First-principles data

Compound & System & Functional & Remark & Result \\
\hline
chlorinated (-111)-oriented slab of monoclinic HfO₂ with 9.2 × 10¹⁴ chlorine atoms per cm² & reaction Hf* + 4 Cl* + NH3(g) → Hf vacancy + HfCl3(NH2)(g) + HCl(g) at a top Hf atom (originally bonded to 4 O and 3 Cl), in-plane supercell area: 1.31 nm2 & HSE06-D3(BJ)//r²SCAN+rVV10 & r2SCAN+rVV10 missed its lab check on which materials etch; includes the strain of a crowded layer; may include a rearrangement of the surface & ΔE_rxn per atom removed (overall reaction) 2.78 eV \\
CH₃NC(CH₃)NCH₂* dissociation to CH₃NC(CH₃)NCH* + H* on the RuAl(110) surface exposing both Al and Ru & - & optB88-vdW//rev-vdW-DF2 & not checked against measurements & ΔEr (each adsorbed species calculated separately) -0.51 eV \\